Formula & Space group & System & Method & Remark & Result \\
\hline
TaRh$_{2}$Zn & I4/mmm & (100)-oriented surface, t$_{film}$ = 10.2 Å & WC & - & work function 4.39 eV \\
ordered BaInAs$_{0.5}$P$_{0.5}$ & Pmn2$_{1}$ & - & HSE06 & - & density of states within about 0.4 eV of the Fermi level 0.136 states/eV per atom \\
Mg$_{4}$Au$_{6}$InHg & P2/m & - & r²SCAN & - & bulk modulus 95 GPa \\
ordered GaP$_{0.6}$As$_{0.4}$ & C2 & (100)-oriented surface, t$_{film}$ = 4.4 Å & r²SCAN & - & mean distance to the nearest neighbour 2.528 Å; distance between the film's outermost nuclei 3.832 Å; shortest distance between two atoms 2.475 Å \\
SrCaSi & F$\bar{4}$3m & (110)-oriented surface, t$_{film}$ = 12.9 Å & MS-PBEl & doubtful: it includes the strain energy of another functional's geometry & surface energy 0.64 J/m² \\
layered LiNbO$_{2}$ & - & point defect Ag$_{Nb}$, substitution level 1/8 & r²SCAN & - & substitution energy 6.49 eV \\
CaNi4Sb2 & I4/mcm & - & HSE06 & - & theoretical band gap 0.00 eV \\
TiPdNiSn & F$\bar{4}$3m & - & r²SCAN & - & density of states within about 0.2 eV of the Fermi level 0.602 states/eV per atom; mean Fermi velocity 3.469 10⁵ m/s \\